First-principles data

At the hybrid DFT (HSE06) level, Pb replacing Si in β-Si3N4 (charge -1, spin 1/2, about Cs symmetry, nucleus: N with 2 Si at 1.65 to 1.66 Å and 1 Pb at 2.15 Å, 2.15 Å from the atom with the most spin, mean of 2 alike) (remark: this charge is never the stable one) shows a principal component of A(¹⁴N) with the smallest absolute value of 55.2 MHz, a ¹⁴N principal hyperfine coupling constant (middle by magnitude) of 55.5 MHz, a ¹⁴N HFC tensor principal value of greatest magnitude of 83.7 MHz and a core-polarization contribution to the ¹⁴N isotropic hyperfine coupling constant of -8.57 MHz.
At the hybrid DFT (HSE06) level, a H–Si defect pair (H_{i}–Si_{B}) in BN [F-43m] (charge +1, spin 1/2, about C3v symmetry, nucleus: N with 3 B at 1.57 Å and 1 Si at 1.70 Å, 3.32 Å from the atom with the most spin) (remark: this charge is never the stable one) shows a principal component of A(¹⁴N) with the smallest absolute value of 4.47 MHz, a ¹⁴N principal hyperfine coupling constant (middle by magnitude) of 4.47 MHz, a ¹⁴N HFC tensor principal value of greatest magnitude of 5.68 MHz and a core-polarization contribution to the ¹⁴N isotropic hyperfine coupling constant of -0.16 MHz.
According to hybrid DFT (HSE06), a Ga–Cd defect pair (Ga_{i}–Cd_{Ga}) in hexagonal GaN (charge +1, spin 1/2, about Cs symmetry, nucleus: N with 4 Ga at 1.93 to 1.99 Å, 1.93 Å from the atom with the most spin) (remark: this charge is never the stable one) has a principal component of A(¹⁴N) with the smallest absolute value of 25.2 MHz, a ¹⁴N principal hyperfine coupling constant (middle by magnitude) of 25.2 MHz, a ¹⁴N HFC tensor principal value of greatest magnitude of 37.9 MHz and a core-polarization contribution to the ¹⁴N isotropic hyperfine coupling constant of -3.73 MHz.
According to hybrid DFT (HSE06), a Zr–Ca defect pair (Zr_{Al}–Ca_{Al}) in wurtzite AlN (charge +1, spin 1/2, about C1 symmetry, nucleus: N with 4 Al at 1.85 to 1.90 Å, 2.76 Å from the atom with the most spin) has a principal component of A(¹⁴N) with the smallest absolute value of 0.58 MHz, a ¹⁴N principal hyperfine coupling constant (middle by magnitude) of 0.59 MHz, a ¹⁴N HFC tensor principal value of greatest magnitude of 12.0 MHz and a core-polarization contribution to the ¹⁴N isotropic hyperfine coupling constant of -3.67 MHz.